Calculated properties

crystal	space group	case	method	remark	result
trigonal Pt2Al3	No. 164	free-standing (10-10) nanofilm (thickness 0.8 nm), 7 atomic layers, Al-terminated on both sides, T = 300 K, transport along [1-210], projected onto atomic spheres	r²SCAN	-	G_layer/G_total (ballistic, layer 1 from the top, Al) 5.7 %; relative contribution of atomic layer 2 from the top (aluminum and platinum) to the ballistic conductance 21.5 %; relative contribution of atomic layer 3 from the top (aluminum and platinum) to the ballistic conductance 21.7 %; G_layer/G_total (ballistic, layer 4 from the top, Al) 2.2 %
first transition state in the aqueous cleavage of the Si-O bond of Si(C2H5)(CH3)2-OSiH3 (a cluster model of a silylated oxide or low-k film) by OH⁻	-	3 further explicit waters, etchant at 1 mol/L, associative path; at this point: Si-O forms	B3LYP-D4/C-PCM	-	r(Si–O_leaving) 1.756 Å; magnitude of the imaginary wavenumber 110 1/cm; d(Si–O) of the forming bond 2.388 Å; angle of the bond being formed to the leaving-group bond 178 deg
aqueous conversion of [Fe(CH2N5)2(H2O)4] (octahedral, quintet, ligand bound by 2 ring N) to [Fe(CH2N5)2(H2O)3] (trigonal bipyramidal, quintet, ligand bound by 2 ring N)	-	balanced by liquid water; ligand, in any protonation state: 5-aminotetrazolate	ωB97M-V/SMD//B3LYP-D4 with 12 explicit outer waters and a learned potential's vibrations	not checked against measurements; unsure by about 10 kJ/mol	standard Gibbs energy change at 25 °C 23.0 kJ mol⁻¹
AlH(CH3)2 on NiAl(110) (Al/Ni termination) precovered by N,N′-dimethylacetamidinate at 3.0 per nm²	-	1.64 nm² cell, Me-amd: N,N'-dimethylacetamidinate	rev-vdW-DF2	a rough estimate, and no saddle	penetration energy of the molecule through the preadsorbed layer vs. gas phase 0.16 eV
antipolar orthorhombic (Pbca) ZrO2 with Al on 12.5% of the cation sites and compensating vacancies on 3.12% of the O sites, with the dopants filling adjacent cation planes in turn, normal to the polar phase's b axis	-	stress-free, Zr28Al4O62 cell	r²SCAN	not checked against measurements	shortest pseudocubic lattice parameter 4.985 Å; intermediate-length cell edge in the pseudocubic setting 5.066 Å; largest pseudocubic lattice parameter 5.234 Å
pristine C54 TiSi2(001)	-	surface Ti atom (bonded to H and 8 Si, and to C and Al of the adsorbate; level with the adsorbate-free surface's top heavy atom) beside reacted AlHMe2 (split into C2H6Al (on Si and Ti) and H (on Si and Ti)), coverage = 0.64/nm2	RPBE ΔSCF on r2SCAN+rVV10 geometries	its lab check passed, but had no case like this; the thin slab distorts; the surface is metastable, as it has a lower form; other products may be lower	XPS chemical shift of Ti 2p3/2 from the substrate component 0.55 eV
a-InGaO (In:Ga = 1:2)	-	O atom (bonded to 1 In and 2 Ga; 3.34 Å from the defect) at interstitial H (charge -1; as H on metal; nearest metals Ga at 1.5 Å, Ga at 2.5 Å, Ga at 3.0 Å, Ga at 3.1 Å and Ga at 3.3 Å)	r²SCAN	not checked against measurements; a learned potential made the glass; usually not the lowest form at this charge; without the cell's charged background, about 0.2 eV higher per unit of positive charge; with the core hole its sign may differ	O 1s binding energy shift in the initial-state approximation, relative to the O mean in the pristine film 0.29 eV; O 1s BE shift (initial state only, same atom, defective minus pristine) 0.10 eV
aqueous cleavage of the Si-N bond of SiCl(OH)2-NHSiH3 (a cluster model of nitride with leftover Cl) by water (helped by NH3)	-	1 M etchant, 3 more waters treated explicitly, associative channel	r2SCAN-D4/SMD//B3LYP-D4	this method missed its lab check	complexation free energy at 25 °C (reactant complex minus separated reactants) 1.0 kJ mol⁻¹; Gibbs free energy of the first transition state (Si-O bond formation and 2 H transfers) relative to the separated reactants at 25 °C 37.6 kJ mol⁻¹; relative free energy ΔG of the adduct IM1 at 25 °C (separated reactants taken as zero) 2.6 kJ mol⁻¹; G_rel of the 2nd TS (H transfer, 25 °C, reference: reactants at infinite separation) 45.8 kJ mol⁻¹; G_rel of intermediate 2 (adduct, 25 °C, reference: reactants at infinite separation) -11.3 kJ mol⁻¹; free energy of the third transition state (Si-N bond breaking with hydrogen transfer) with respect to the isolated reactants at 25 °C 7.5 kJ mol⁻¹
intermediate 2 for water attack cleaving the Si–N bond of Si(OH)3–NHSiH3, a cluster model of silicon nitride, in aqueous solution	-	4 further explicit waters, in pure water, associative path; at this point: adduct	B3LYP-D4/C-PCM	-	r(Si–N_leaving) 1.965 Å
hydroxylated m-HfO2(001) slab with 7.6 bridge-bonded OH per nm² of surface	-	Hf atom (in C2H6HfN; bonded to N, and to 4 O of the surface) of the adsorbed product of the step O-H* + (O)2Hf(NMe2)2* → (O)3Hf(NMe2)* + HNMe2 (earlier: Hf(NMe2)4 binds at O-H and loses NMe2 as HNMe2, then the grafted group loses NMe2 as HNMe2 to another O-H), coverage = 0.95/nm2	r2SCAN on r2SCAN+rVV10 geometries	the product may have lower forms	Hf Bader charge (ground state) 2.48 e; Bader charge on Hf in the core-hole state, including the charge of the hole 2.58 e; screening electrons gained by the adsorbate with the core hole (Bader count, which overstates charge transfer) 0.58
β-Si3N4(0001) surface with 6.0 NH2 and 6.0 NH groups per nm²	-	etch step (*N)SiF3 + HF(g) + HF(g) → *NH + HF(g) + SiF4(g) (HF breaking the last Si-N back bond, with a second HF as the proton's relay; once the site has reacted with 2 HF; the site also has a dative bond), 1.50 nm² surface cell	HSE06-D3(BJ)//r2SCAN+rVV10	r2SCAN+rVV10 missed its lab check on barriers; a higher saddle may lie on the way; a lower path may exist; the reference surface relaxed to a lower form; the saddle covers only a later part of the step; the saddle covers only part of the step	E_a,rev (from the adsorbed products) 2.47 eV
monolayer MoS2, after adsorbing 8.6 H per nm²	-	reaction 1/2 H2(g) → H(surface), 1.40 nm² cell	r2SCAN+rVV10	not checked against measurements; a rebuilt layer, which a real surface needn't reach	ΔE_r averaged over coverage from 0 to this value 0.89 eV; mean energy change of the reaction on going from 5.7 nm⁻² to this coverage 0.55 eV
sphalerite (zinc sulfide)	-	point defect Ge_{Zn}, total magnetic moment 0 μB for q = +2 and 1 μB for q = +1	r²SCAN	such values missed their lab check	Franck–Condon relaxation energy in charge state +2 after a vertical transition from charge state +1 0.74 eV; S_HR in charge state +2, from the geometry of charge state +1 21; effective mode energy in charge state +2, one-dimensional +2/+1 configuration coordinate 34 meV; Franck–Condon relaxation energy in charge state +1 after a vertical transition from charge state +2 0.78 eV; S_HR in charge state +1, from the geometry of charge state +2 25; effective mode energy in charge state +1, one-dimensional +2/+1 configuration coordinate 31 meV
complexation equilibrium [Sc(C2H5NO2)(OH)(H2O)4]²⁺ + C2H4NO2⁻ ⇌ [Sc(C2H4NO2)2(H2O)3]⁺ + 2 H2O in water	-	ligand, in any protonation state: glycinate	PBE0-D3(BJ)/SMD//B3LYP-D4 with 12 explicit outer waters	the same calculation in ωB97M-V/SMD missed its lab check; the method's mean absolute error on like measurements is 3.3 log units	log K for binding at 25 °C 7.2
cubic ordered Ga0.75Al0.25P	No. 215	point defect Re_{Ga}, alloy with ordered site occupancies	DD-RSH-CAM	-	d_min(Re–P), q = +2 2.29 Å; Re off-site displacement, q = +2 0.02 Å; d_min(Re–P), q = +1 2.29 Å; Re off-site displacement, q = +1 0.01 Å; d_min(Re–P), q = 0 2.29 Å; Re off-site displacement, q = 0 0.01 Å
(10-10) α-quartz SiO2 bearing 7.6 vicinal OH groups per nm²	-	etch step (*O)Si(OH)3 + H2O(g) → *OH + Si(OH)4(g) (H2O breaking the last Si-O back bond, with a neighbouring group of the surface as the proton's relay; once the site has reacted with 2 H2O), 1.31 nm² surface cell	HSE06-D3(BJ)//r2SCAN+rVV10	-	calculated thin-slab energy gap before the reaction step, taking surface states into account 7.48 eV; highest occupied level of the slab relative to the vacuum level before reaction -8.95 eV; energy of the lowest unoccupied state of the initial slab, referenced to vacuum -1.46 eV; calculated thin-slab band gap including surface states at the transition state 6.68 eV; calculated E_LUMO − E_HOMO of the reacted thin slab (surface states counted, any gas product removed) 7.42 eV; E_HOMO − E_vac of the slab (after the step, any gaseous product desorbed) -9.48 eV